First-principles data

With r2SCAN+rVV10, we obtain for Tm2GeTe (space group R-3m) a free path beyond which half of the heat is carried at 300 K by the Boltzmann equation in r2SCAN of 44.4 nm and a share of the heat-carrying phonons' scattering that is by four-phonon collisions at 300 K by the Boltzmann equation in r2SCAN of 11.0 %.
With r2SCAN, we obtain for Ta4CoC2 (space group Cmcm) a largest atomic moment of 1.06 μB, a magnetisation of 0.00 T, a size of the spin polarisation at Fermi level of 0.00 % and a lead of parallel spins over the best other order of -10 meV per magnetic atom.